compound & symmetry & functional & distance to the next valence band [eV] \\
\hline
Tl$_2$Sn(PO$_4$)$_2$ & No. 147 & DFT (r2SCAN) & 0.00 \\
C$_{30}$H$_{18}$F$_4$ & No. 2 & r2SCAN+rVV10 & 1.19 \\
magnesium monoxide & No. 194 & DFT (r2SCAN) & 0.00 \\
Fr$_2$GeS$_3$ & No. 12 & r2SCAN+rVV10 & 0.00 \\
C$_2$H$_6$Cd$_3$I$_6$N$_2$O$_2$ & No. 58 & r2SCAN+rVV10 & 0.00 \\
KTlCuCl$_3$ & No. 63 & r2SCAN+rVV10 & 0.07 \\
AuGaS$_2$ & No. 43 & DFT (r2SCAN) & 0.06 \\
BaYAuTeSe$_2$ & No. 63 & r2SCAN+rVV10 & 0.10 \\